DFT results

We ran r2SCAN on r2SCAN+rVV10 geometries on the reaction P-O + HF → P-F + H-O of one molecule with one P-O bond in borophosphosilicate glass with three B and two P to 14 Si (modelled as Si28B6P4O75) (at one 1.57 Å bond picked as typical, with the attacked P bonded to 4 O, and the leaving O to 1 P and 1 Si at an angle of 134° to the bond) (remark: barely checked against measurements; the glass is a bond-switching model; other bonds change too; probably about 0.2 eV too low, to judge by coupled cluster on molecules; the highest of 2 saddles; the H passes by way of another atom; a higher saddle may lie on the way) and found that its transition-state energy (relative to the free gas and the empty glass) is 1.00 eV and its activation barrier (from the molecule's lowest state beside the bond) is 1.52 eV. We ran r2SCAN with HSE06 band edges on interstitial Cl in B-Nb2O5 (space group C2/c) (remark: a lower state may be missing; an unsure finite-size correction; the host's gap is unsure) and found that its transition level above valence band (+5/+1) is 1.42 eV and its transition level below conduction band (+5/+1) is 2.64 eV. When the reaction HfBr3* + F* + SiBr4(g) → HfBr4* + SiFBr3(g) at a top Hf atom (originally bonded to 5 F and 1 O) on a-HfO₂ surface, F surface density 6.7 nm⁻² (A = 1.19 nm² per surface cell) is calculated with RPBE//r2SCAN+rVV10 (remark: not checked against measurements; a state may be metastable; one patch of a glass that a learned potential made; the surface is metastable, as it has a lower form), the reaction energy of the ligand's uptake is -0.21 eV. When decomposition of adsorbed CH₃NH₂ to adsorbed CH₃ and adsorbed NH₂ on the Ru(0001) surface is calculated with harmonic transition-state theory on RPBE//rev-vdW-DF2, the log10 of the forward rate constant in s⁻¹ (200 °C) is -8.4, the log10 of the forward rate constant in s⁻¹ (300 °C) is -4.6, the log10 of the forward rate constant in s⁻¹ (400 °C) is -1.8, the log10 of the backward rate constant in s⁻¹ (300 °C, per site at unit coverages) is -6.5 and the log10 of the reaction probability per collision from the gas (300 °C) is -16.3. When the nitrogen vacancy (V_N) in wurtzite gallium nitride (charge 0, spin 1/2, about Cs symmetry, nucleus: Ga with 3 N at 1.95 to 1.96 Å, with the most spin) is calculated with PBEsol on HSE06 geometries, the quadrupole coupling eQVzz/h of ⁶⁹Ga is 29.6 MHz and the net spin on the atom (in its Voronoi cell) is 0.131 electrons. When a Ga atom (bonded to 4 O; to 5 O without the defect; 2.37 Å from the defect) at an O vacancy holding one H (charge +1; as H on metal; the missing O was bonded to 1 Ga and 3 Zn; nearest metals Zn at 1.5 Å, Zn at 2.1 Å, Zn at 2.1 Å, Ga at 2.4 Å and Zn at 3.4 Å) in amorphous Ga-Zn oxide (Ga:Zn = 1:5) is calculated with HSE06 on r2SCAN geometries (remark: such values missed their lab check; a learned potential made the glass), the quadrupole coupling C_Q of ⁷¹Ga is -10.4 MHz. We ran optB88-vdW//rev-vdW-DF2 on cyclo-CH(O)CHCHCHCH adsorbed on Mo(321) (remark: the same calculation in rev-vdW-DF2 missed its lab check) and found that its formation energy (against H2O(g), CH4(g) and H2(g)) is 3.21 eV. We ran HSE06 ΔSCF on r2SCAN+rVV10 geometries on a surface Si atom (bonded to 3 Si, and to Si of the adsorbate; level with the adsorbate-free surface's top heavy atom) beside the adsorbed product of the step Si-H* + Si(nPr)(OMe)3 → Si-Si(nPr)(OMe)2* + MeOH on Si(100)-(2×1) with two H atoms per dimer, one at each end (surface coverage 0.85 nm⁻²) (remark: its lab check passed, but had no case like this; the product may have lower forms) and found that its core-level Si 2p3/2 binding energy (from the vacuum level of the adsorbate-free surface, calibrated to one measured line) is 103.89 eV and its core-level Si 2p3/2 binding-energy shift (relative to the substrate's own line) is -0.02 eV. When P21/c ZrO₂ with 6.25% of the cations replaced by Al and 6.25% by Ta (Zr₂₈Al₂Ta₂O₆₄ SQS supercell, one configuration, matched to the polar phase's (001) plane at +2% biaxial strain, own lowest-energy orientation) is calculated with r2SCAN+rVV10 (remark: not checked against measurements), the mean static permittivity (at fixed strain) is 19.9, the static permittivity normal to the film (at fixed strain, with its long axis in the film's plane and its twofold axis in the film's plane) is 22.5, the mean optical permittivity is 4.82, the lowest principal static permittivity (at fixed strain) is 16.7, the middle principal static permittivity (at fixed strain) is 20.6 and the highest principal static permittivity (at fixed strain) is 22.5. When the gas-phase abstraction SnCl4 + SiH3 → SnCl3 + SiH3Cl is calculated with transition-state theory with Eckart tunneling on CCSD(T)//ωB97X-D3(BJ) (remark: this method's rates of abstraction were about tenfold off measurements; overstated, as the saddle lies below the reactants; its basis overbinds saddles with such heavy atoms, so the barrier is probably too low), the log10 of the rate constant in cm³ molecule⁻¹ s⁻¹ (100 °C, high-pressure limit) is -15.7, the log10 of the rate constant in cm³ molecule⁻¹ s⁻¹ (200 °C, high-pressure limit) is -15.1, the log10 of the rate constant in cm³ molecule⁻¹ s⁻¹ (300 °C, high-pressure limit) is -14.7 and the log10 of the rate constant in cm³ molecule⁻¹ s⁻¹ (400 °C, high-pressure limit) is -14.4. We ran scalar-relativistic MP2 on a neutral Ru atom interacting with a neutral Tl atom in vacuum (ΔE = E_pair − ΣE_atom, lowest electronic state identified) (remark: not checked against measurements; lacks spin-orbit coupling, which matters here) and found that its interaction energy (2.4 Å apart) is -1.812 eV. We ran LDA on SrTiO₃ (perovskite, 4 f.u. cell, 1 Ba in place of Sr) ((001) film at +1% biaxial strain, space group Pm, pseudocubic axes a ≤ b, single domain at 0 K and fixed strain) (remark: the same calculation in r2SCAN+rVV10 missed its lab check; for one orientation of the dopants; the cell is polar, so this may be a frozen ferroelectric's response; omits the quantum motion that keeps real SrTiO3 non-polar) and found that its permittivity between fields of ±1 MV/cm (normal to the film) is 143, its polarization induced by 1 MV/cm (normal to the film) is 12.53 μC/cm² and its energy density stored at 1 MV/cm (normal to the film) is 5.68 J/cm³. We ran r²SCAN on an In atom (with a share of the trapped electrons; neighbours O at 2.18, 2.20, 2.28 and 2.43 Å; nearest metal Zn at 2.93 Å; 1.95 Å from the defect) at an O vacancy (charge 0; the missing O was bonded to 1 In and 3 Zn; nearest metals In at 1.9 Å, Zn at 2.0 Å, Zn at 2.5 Å, Zn at 2.6 Å and Zn at 3.3 Å) in amorphous In-Zn-O with In:Zn = 1:2 (remark: a learned potential made the glass; the structure isn't a minimum in HSE06; includes a lasting rearrangement of the glass) and found that its gain of s electrons in the atom's sphere (relative to the same atom without the defect) is 0.15. We ran r2SCAN-D4/SMD//B3LYP-D4 on Si–O scission (cluster: Si(CH₃)₂(OH)-OH, model for: low-k SiCOH, etchant: aq. F⁻) (explicit solvation by 3 further H2O, 1 mol dm⁻³ etchant, by an associative mechanism) (remark: this method missed its lab check; the change with temperature is unreliable) and found that its log10 of the Eyring rate per bond in s⁻¹ (80 °C, 1 mol/L of etchant) is -1.6. When Au on Al's site in α-Al2O3 (space group R-3c) (charge +2) is calculated with HSE06, the on-site force constant of Au (softest direction) is 55.4 eV/Å², the on-site force constant of Au (intermediate direction) is 60.0 eV/Å² and the on-site force constant of Au (stiffest direction) is 60.0 eV/Å². We ran harmonic transition-state theory on optB88-vdW//rev-vdW-DF2 on the reaction Si2* → 2 Si* on Si-terminated tetragonal MoSi2(112) (remark: the same calculation in rev-vdW-DF2 missed its lab check on barriers; the saddle has no imaginary mode on a rigid slab; the surface itself rearranges) and found that its log10 of the backward rate constant in s⁻¹ (300 °C, per site at unit coverages) is 11.6. When CNCO on Co(0001) is calculated with rev-vdW-DF2, the net Bader charge on the adsorbate is -0.45 e, the work function change on adsorption (one adsorbate per 0.85 nm²) is 0.11 eV and the highest harmonic wavenumber of the adsorbate is 2315 cm-1. When 3-hexyne adsorbed on bare Cu(111) slab (slab cell with a surface area of 0.88 nm²) is calculated with RPBE//r2SCAN+rVV10 (remark: not checked against measurements), the molecular adsorption energy (negative if bound) is 0.09 eV. We ran ωB97M(2)//PBE0-D3(BJ) on the gas-phase reaction Al(iBu)3 → AlH(iBu)2 + Me2C=CH2 (remark: not checked against measurements) and found that its reaction enthalpy at 298 K is 106.5 kJ/mol. When CH₃C(CH₂)CH₃* → CH₃C(CH)CH₃* + H* on the Al-terminated Al₃Ti(110) surface is calculated with rev-vdW-DF2 (remark: the surface itself rearranges), the C-H distance in the transition state (breaking bond) is 1.56 Å, the magnitude of the transition state's imaginary frequency (rigid slab) is 892 cm-1, the net Bader charge on the adsorbate in the transition state is -1.96 e and the zero-point correction to the forward barrier is -0.21 eV. We ran r2SCAN with semicore states on an O atom (bonded to 1 In, 1 Ga and 1 Zn at 1.82 to 2.04 Å) in amorphous mixed oxide of indium, gallium and zinc in the atomic proportions 2:1:1 (defect-free quenched configuration #7) (remark: such values missed their lab check; a learned potential made the glass) and found that its quadrupole coupling C_Q of ¹⁷O is 4.64 MHz. When a 5-layer stack of MoS2 in AbA BcB CaC BcB AbA stacking (sites lettered from the bottom, anions in capitals) is calculated with HSE06-D3(BJ) on r2SCAN+rVV10 geometries (remark: not checked against measurements), the electrostatic potential step (vacuum above minus below) is 0.0 mV and the out-of-plane 2D polarization (positive upward) is 0.000 pC/m. When the gas-phase insertion SiHCl3 + SiF2 → SiHCl2SiClF2 is calculated with transition-state theory with Eckart tunneling on PBE0-D3(BJ)//ωB97X-D3(BJ) (remark: the same calculation in ωB97M-V missed its lab check on rates; may be far slower at low pressure), the log10 of the rate constant in cm³ molecule⁻¹ s⁻¹ (100 °C, high-pressure limit) is -21.2, the log10 of the rate constant in cm³ molecule⁻¹ s⁻¹ (200 °C, high-pressure limit) is -19.8, the log10 of the rate constant in cm³ molecule⁻¹ s⁻¹ (300 °C, high-pressure limit) is -18.9 and the log10 of the rate constant in cm³ molecule⁻¹ s⁻¹ (400 °C, high-pressure limit) is -18.2. We ran HSE06 on r2SCAN geometries on an O atom (bonded to 2 In and 1 Zn; 3.00 Å from the defect) at interstitial H (charge -1; as a hydroxyl; nearest metals Zn at 2.3 Å, Zn at 2.4 Å, Zn at 2.5 Å, In at 2.5 Å and Zn at 2.7 Å) in amorphous mixed oxide of indium, gallium and zinc in the atomic proportions 2:1:3 (remark: such values missed their lab check; a learned potential made the glass; it may ionize in a larger cell; metals trap two of the electrons, and in HSE06 such forms are almost never as stable as charge +1; includes a lasting rearrangement of the glass) and found that its quadrupole coupling C_Q of ¹⁷O is 4.49 MHz. When an In atom (bonded to 5 O; 3.82 Å from the defect) at an O vacancy holding one H (charge -1; as H on metal; the missing O was bonded to 2 In and 2 Zn; nearest metals Zn at 1.8 Å, Zn at 1.9 Å, In at 2.1 Å, In at 2.5 Å and Zn at 3.6 Å) in amorphous mixed oxide of indium, gallium and zinc in the atomic proportions 4:2:3 is calculated with HSE06 on r2SCAN geometries (remark: such values missed their lab check, which had only other elements; a learned potential made the glass; it may ionize in a larger cell; metals trap two of the electrons, and in HSE06 such forms are almost never as stable as charge +1), the quadrupole coupling C_Q of ¹¹⁵In is 231 MHz. When the gas-phase ion-pair formation e⁻ + BMe2(NMe3) → BMe2⁻ + NMe3⁺ + e⁻ is calculated with r2SCAN-D4//ωB97X-D3(BJ) (remark: not checked against measurements), the thermochemical threshold energy at 0 K is 8.64 eV. We ran RPBE//rev-vdW-DF2 on the reaction Rh(cod)Cp(g) + 35/2 H2(g) → Rh(s) + 13 CH4(g) (cod: 1,5-cyclooctadiene) (remark: this method missed its lab check, putting depositions too far uphill) and found that its electronic reaction energy is -15.84 eV, its reaction free energy with each gas at 1 bar (200 °C) is -11.15 eV, its reaction free energy with each gas at 1 bar (300 °C) is -10.70 eV and its reaction free energy with each gas at 1 bar (400 °C) is -10.18 eV. When a-Ir₆₅Al₃₅ (quenched from the liquid, stationary atoms) is calculated with LDA + Kubo-Greenwood on PBEsol geometries (remark: the same calculation in r2SCAN missed its lab check on glasses; a learned potential made the glass), the residual resistivity is 166 μΩ cm. We ran HSE06 on r2SCAN geometries on an O atom (bonded to 3 In and 1 Zn at 1.97 to 2.60 Å) in amorphous mixed oxide of indium, gallium and zinc in the atomic proportions 3:1:2 (defect-free quenched configuration #3) (remark: such values missed their lab check; a learned potential made the glass) and found that its quadrupole coupling C_Q of ¹⁷O is 3.21 MHz. We ran HSE06 on r2SCAN geometries on an O atom (bonded to 1 Ga and 2 Zn; 2.92 Å from the defect) at interstitial H (charge -1; as H on metal; nearest metals Zn at 1.7 Å, Zn at 1.7 Å, Ga at 2.8 Å, Zn at 3.4 Å and Ga at 3.5 Å) in amorphous InGaZnO₄ (remark: such values missed their lab check; a learned potential made the glass; usually not the lowest form at this charge; includes a lasting rearrangement of the glass) and found that its quadrupole coupling C_Q of ¹⁷O is 2.80 MHz. When an isolated pair of neutral P and Tc atoms (lowest electronic state found, spin-unrestricted) is calculated with scalar-relativistic CCSD(T) (remark: unlike r2SCAN's), the net number of unpaired spins (0.35 Å apart) is 2 and the net number of unpaired spins (2 Å apart) is 2. When the gas-phase dissociative ionization e⁻ + SnMe(OMe) → Sn(OMe) + CH3⁺ + 2 e⁻ is calculated with r2SCAN-D4//ωB97X-D3(BJ) (remark: not checked against measurements), the thermochemical threshold energy at 0 K is 12.44 eV.